{"formula": "HfS2/PbFI heterobilayer", "xc": "r2SCAN+rVV10 with HSE06 band edges", "ΔEc (HfS2 relative to PbFI) [eV]": -0.721}
{"formula": "crystalline NbPd on amorphous HfO2", "xc": "r2SCAN", "remark": "a learned potential made the glass", "work function of the separated electrode [eV]": 4.131, "rigid work of separation [J/m^2]": 2.809}
{"formula": "junction between AlAs and GaAsSb (Sb fraction 0.1875) on In0.625Al0.375P(001)", "xc": "HSE06 with spin–orbit coupling", "ΔEc (GaAs0.8125Sb0.1875 relative to AlAs) [eV]": -0.173, "ΔEv (AlAs relative to GaAs0.8125Sb0.1875) [eV]": -0.785, "computed Eg(AlAs) [eV]": 1.900, "computed Eg(GaAs0.8125Sb0.1875) [eV]": 0.942}
{"formula": "amorphous Nb0.8Hf0.2O2.4 on GaN", "xc": "r2SCAN with hybrid band edges", "remark": "a learned potential made the glass; this method failed a lab check: barrier for electrons", "CBO (Nb0.8Hf0.2O2.4 minus GaN) [eV]": 0.664}
{"formula": "tetragonal BaTiO3(100)/InSe(0001) [P-6m2] interface", "xc": "r2SCAN+rVV10", "W_sep [J/m^2]": 0.34, "minimum distance across the interface d_min [Å]": 3.07, "interface dipole [eV]": 0.15}
{"formula": "Pm-3m TmAu(100) on I41/amd BaCu2O2(001)", "xc": "r2SCAN+rVV10", "minimum distance across the interface d_min [Å]": 2.06, "interface dipole [eV]": 1.18}
{"formula": "TiSi2/Si(100) Schottky junction, with La segregation", "xc": "r2SCAN", "interface energy E_int [J/m^2]": 1.23}
{"formula": "MoSeTe on Mo0.75W0.25S2", "xc": "HSE06 with r2SCAN's spin-orbit shift", "computed Eg(Mo0.75W0.25S2) [eV]": 2.064, "computed Eg(MoSeTe) [eV]": 1.592}
{"formula": "tetragonal Ba2ZrO4(001)/SiO2(001) [I-42d] interface", "xc": "r2SCAN+rVV10 with HSE06 band edges", "ΔEv (Ba2ZrO4 relative to SiO2) [eV]": 2.34, "ΔEc (Ba2ZrO4 relative to SiO2) [eV]": -0.88}
{"formula": "Pnma LaYO3(110) on monolayer WSe2", "xc": "r2SCAN+rVV10", "remark": "this method missed its lab check", "out-of-plane static permittivity of the film's bulk crystal": 36.0, "bulk ε∞ of the film material along the surface normal": 4.25}
{"formula": "tetragonal V3B2(110)/cubic BN(110) stack", "xc": "r2SCAN+rVV10 with HSE06 band edges", "remark": "this method failed a lab check: a barrier's change between two metals on one substrate", "ΦBn [eV]": 3.01, "ΦBp [eV]": 2.79}
{"formula": "orthorhombic Pd2B(110)/monoclinic ZrO2(11-1) stack", "xc": "r2SCAN+rVV10 with HSE06 band edges", "remark": "this method failed a lab check: a barrier's change between two metals on one substrate", "ΦBn [eV]": 1.55, "ΦBp [eV]": 3.65}
{"formula": "tetragonal Cu2ZnGeS4(110)/tetragonal InGaSb2(100) [zincblende (110)] interface", "xc": "r2SCAN+rVV10 with HSE06 band edges", "ΔEv (Cu2ZnGeS4 relative to InGaSb2) [eV]": -0.74, "ΔEc (Cu2ZnGeS4 relative to InGaSb2) [eV]": 0.81}
{"formula": "Sb in place of Si at the interface of C49-TiSi2(021) on Si(110)", "case": "1.19×10¹⁴ per cm²", "xc": "r2SCAN", "remark": "an idealized interface; this method failed its lab check", "Schottky barrier height for electrons, φBn [eV]": 0.28, "Schottky barrier height to p-type material, φBp [eV]": 0.50}
{"formula": "amorphous Al0.6Mg0.4O1.3/Si", "xc": "r2SCAN", "remark": "a learned potential made the glass; this method failed its lab check", "insulator density [g/cc]": 2.862, "relative permittivity of the insulating film at optical frequencies": 2.675}
{"formula": "MoSi2/BeTe(001) Schottky junction", "xc": "r2SCAN", "interface energy E_int [J/m^2]": 2.32}
{"formula": "NbIr/β-Ga2O3(010) Schottky junction", "xc": "r2SCAN", "interface energy E_int [J/m^2]": 0.37}
{"formula": "hexagonal GdInO3(10-10)/cubic GaN(100) interface", "xc": "r2SCAN+rVV10 with HSE06 band edges", "remark": "4f levels left out", "ΔEv (GdInO3 relative to GaN) [eV]": -1.18, "ΔEc (GdInO3 relative to GaN) [eV]": -0.64}
{"formula": "Co(0001) on TiO2(001) (brookite structure)", "xc": "r2SCAN+rVV10", "equilibrium interfacial distance d0 [Å]": 1.74}
{"formula": "InAs on (001) GaSb with P substitution for Sb at the interface", "case": "1.33×10¹⁴ per cm²", "xc": "HSE06", "energy at the Sb site in bulk GaSb relative to the main interface site [eV]": 0.11, "ΔE vs. main interface site (Sb site, 3rd atomic layer of GaSb) [eV]": 0.12, "impurity energy on the Sb sublattice in the first atomic plane of GaSb, referenced to the principal interfacial site [eV]": 0.00}
{"formula": "junction between AlP and InAlP (In fraction 0.8125) on GaAs(001)", "xc": "HSE06 with spin–orbit coupling", "ΔEc (In0.8125Al0.1875P relative to AlP) [eV]": 0.394, "ΔEv (AlP relative to In0.8125Al0.1875P) [eV]": -0.407, "computed Eg(AlP) [eV]": 1.886, "computed Eg(In0.8125Al0.1875P) [eV]": 1.874}
{"formula": "MoTeS/MoS2 heterobilayer", "xc": "HSE06 with r2SCAN's spin-orbit shift", "computed Eg(MoS2) [eV]": 2.074, "computed Eg(MoTeS) [eV]": 1.490}
{"formula": "junction between Zn0.0625Cd0.9375S0.75Se0.25 and InP on InP(110)", "xc": "HSE06 with spin–orbit coupling", "ΔEv (Zn0.0625Cd0.9375S0.75Se0.25 relative to InP) [eV]": -0.727, "computed Eg(Zn0.0625Cd0.9375S0.75Se0.25) [eV]": 1.898, "computed Eg(InP) [eV]": 1.384}
{"formula": "double-layer TaNi2S3", "xc": "r2SCAN+rVV10", "remark": "this method failed a lab check: work of separation", "work of separation W_sep [J/m^2]": 0.348}